## CaAuBi (F-43m, No. 216), crystal structure from r2SCAN
PBEsol + Boltzmann transport with a constant mean free path results
remark: the same calculation in r2SCAN missed its lab check; without dispersion, so weakly bound layers or chains may lie too far apart
ordinary Hall coefficient for ω<sub>cτ</sub> ≪ 1 at 295 K (R<sub>H</sub> < 0 for electrons): -35.5 ×10⁻¹⁰ m³/C

## gas-phase dissociative electron attachment e⁻ + Ir(thd)(CO) → Ir(CO) + thd⁻, thd: 2,2,6,6-tetramethyl-3,5-heptanedionato
ωB97M-V//ωB97X-D3(BJ) results
remark: not checked against measurements
thermodynamic threshold energy at 0 K: 0.82 eV

## Ta<sub>3</sub>B<sub>2</sub> (P4/mbm, No. 127)
r2SCAN + Boltzmann transport results
remark: this method missed its lab check
ρ<sub>a</sub>(673 K), phonon-limited: 28.1 μΩ cm
electron-phonon resistivity at 673 K along [001]: 16.7 μΩ cm
phonon-limited electrical resistivity at 673 K, averaged over directions: 22.9 μΩ cm

## Si-terminated bare CoSi<sub>2</sub>(111) surface (outermost trilayer Si-Co-Si), C atom (bonded to O and 2 C, and to Co of the surface) of intact adsorbed hexafluoroacetylacetone (enol), adsorbed at a surface density of 0.91 × 10¹⁴ per cm²
r2SCAN+rVV10 results
r(C-O): 1.41 Å
min. C-C bond distance: 1.42 Å
length of the longest carbon–carbon bond: 1.52 Å
interatomic distance of the C-Co bond (adsorbate to substrate): 2.07 Å
perpendicular height above the outermost heavy atom of the adsorbate-free substrate: 1.7 Å

## monoclinic (P21/c) HfO2 with Sc on 6.25% of the cation sites and compensating vacancies on 1.56% of the O sites, clamped to the polar phase's (111) plane at +1% biaxial strain, in its own lowest orientation, one quasi-random Hf30Sc2O63 cell
r2SCAN+rVV10 results
remark: not checked against measurements
mean static relative permittivity at constant strain: 18.1
static relative permittivity perpendicular to the film plane, strain held fixed, long axis inclined about 55° and twofold axis about 55° to the normal, the normal within the obtuse monoclinic angle: 19.2
tr(ε<sub>∞</sub>)/3: 4.70
minimum principal value of the static relative permittivity tensor at fixed strain: 15.8
middle principal static relative permittivity at fixed strain: 18.7
largest principal low-frequency dielectric constant, clamped (fixed strain): 19.7

## gaseous CH3OO, name: methylperoxyl radical
r2SCAN-D4//ωB97X-D3(BJ) results
remark: not checked against measurements
ionization energy without geometry relaxation: 10.36 eV
vertical electron affinity (VEA): 0.41 eV
vertical electron detachment energy of the anion: 1.23 eV

## the gas-phase ligand exchange Mo(N(CH3)2)4 + BH3 → MoH(N(CH3)2)3 + BH2N(CH3)2
ωB97M-V//ωB97X-D3(BJ) results
remark: not checked against measurements
enthalpy of reaction at 298 K: -89.5 kJ/mol
ΔG of reaction at 100 °C and 1 bar: -109.5 kJ/mol
ΔG of reaction at 200 °C and 1 bar: -115.1 kJ/mol
ΔG of reaction at 300 °C and 1 bar: -120.7 kJ/mol
ΔG of reaction at 400 °C and 1 bar: -126.3 kJ/mol

## amorphous HfO<sub>2</sub> with 6.7×10¹⁴ OH/cm², tetrakis(dimethylamido)hafnium adsorbed on a full inhibitor layer of bis(dimethylamino)dimethylsilane (bound by SiMe2(NMe2)2 + H* → SiC4H12N* + C2H7N; 1.7 per nm²), less one molecule per cell,, 1.19 nm² of surface per supercell
r2SCAN+rVV10 results
remark: not checked against measurements; one patch of a glass that a learned potential made
molecular adsorption energy (negative if bound): -1.45 eV